{"formula": "elementary step RuH(PF2)* + * → RuH* + PF2* on Ru(0001)", "xc": "rev-vdW-DF2", "Ru-P bond length in the transition state (breaking bond) [Å]": 3.23, "magnitude of the TS imaginary frequency with the slab atoms held fixed [cm⁻¹]": 110, "q_Bader(ads) at the TS [e]": -0.31, "ZPE correction to the forward barrier [eV]": -0.06}